First-principles data

Formula  Space group  Case  Functional  Remark  Result
monoclinic Bi3SbSeTe5  No. 8  freestanding sheet, 1 layer thick  optB88-vdW  doubtful: it includes the strain energy of another functional's geometry  heat of formation -0.14 eV per atom
In2NAs  R3m  -  DFT (PBEsol)  -  heat of formation 0.14 eV per atom
rhombohedral SnBiSbTe4  No. 160  freestanding sheet, 1 layer thick  r2SCAN+rVV10  doubtful: it includes the strain energy of another functional's geometry  heat of formation -0.19 eV per atom
TiSnS4  Imma  (110) surface, 10.2 Å film  DFT (PBEsol)  -  ionization energy 6.29 eV
tetragonal AgSn2  No. 139  (110) slab, 11.4 Å thick layer  PET-MAD-S 1.6 (machine-learned potential)  -  γ_surf 0.49 J m-2
hexagonal MoAs (molybdenum monoarsenide)  No. 194  phosphorus at the arsenic position (PAs), 25% P doping  LDA (VWN)  -  density of states N(E) averaged over approximately E_F ± 0.4 eV 0.488 states/eV per atom
monoclinic Be3ZnSTeSe2  No. 8  -  DFT (PBE)  -  minimum nearest-neighbour distance 2.180 Å
SnGeSTe  R3m  (11-20) surface, 4.1 Å film  DFT (PBE)  -  theoretical direct band gap 1.346 eV
orthorhombic WTi3Si4  No. 25  scandium at the titanium position (ScTi) (site 1 of 3), on 1 of 12 sublattice sites  DFT (PBEsol)  -  substitutional energy 0.50 eV
monoclinic TaPO5  No. 15  -  PBE0@PBE  -  theoretical max. energy gap near E_F 6.275 eV; theoretical E_LUMO − E_HOMO 6.275 eV
Mg2SnZnO4  P4/mmm  -  MACE-MPA-0 (machine-learned potential)  -  compression modulus 138 GPa
Mg2SnSiN4  I-4  (100) surface, 4.7 Å film  PBE+D3  -  CBM depth below vacuum 3.52 eV